Simulation summary

- tetragonal ordered InP0.5Sb0.5 (P-4m2, no. 115): DFT-PBEsol formation energy per atom 0.10 eV/atom
- rhombohedral La2PbSnO6 (R-3, no. 148): MACE-MPA-0 (machine-learned potential) formation energy per atom -2.53 eV/atom
- Bi2InSbSe6, 2D form: PET-OMAD-S (machine-learned potential) formation energy per atom -0.36 eV/atom
- tetragonal LiAgClBr (P4/mmm, no. 123): PBE+D3 formation energy per atom -1.16 eV/atom
- orthorhombic Co3NiSi2 (Amm2, no. 38): DFT-PBEsol formation energy per atom -0.40 eV/atom
- orthorhombic MnFe2 (Fmmm, no. 69): PET-OMat-S (machine-learned potential) formation energy per atom 0.05 eV/atom
- hexagonal AuLaO2 (P63/mmc, no. 194): DFT-PBEsol formation energy per atom -2.23 eV/atom
- Hf2SnGeO8 (P2/m): DFT-r2SCAN (remark: doubtful: it includes the strain energy of another functional's geometry) formation energy per atom -2.84 eV/atom